Computed values

According to r²SCAN+rVV10 shifted to the HSE06 gap, CsKNaBi in P-3m1 has a refractive index at 589 nm (across c) of 2.76 and a refractive index at 589 nm (along c) of 3.00.
According to r²SCAN+rVV10, C15H13NO2 in P-1, triclinic has an electron mass (at 15° from [011]) of 3.9 m_e, an electron mass (at 6° from the normal to the bc plane) of 5.0 m_e and an electron mass (at 13° from [01−1]) of 12 m_e.
According to r2SCAN, Sc2Pt2Si3 in Cmcm, orthorhombic has a nearest neighbours (Si–Si) of 2.28 Å, a nearest neighbours (Pt–Si) of 2.36 Å and a nearest neighbours (Sc–Si) of 2.79 Å.
At the r²SCAN+rVV10 level, C30H16Cl2CuN4O4 in P-1, triclinic shows a site moments (Cu) of 0.61 μB and a site moments (Cl) of 0.09 μB.